DFT results

r2SCAN+rVV10 gives the Ag_{i} defect in spinel In2CdSe4 (space group Fd-3m, no. 227) an interstitial silver binding energy of -1.16 eV, a change in cell volume induced by one extra silver atom of 12.0 Å^3 and a change in the cell's net magnetic moment due to a single silver interstitial of 0.00 μB.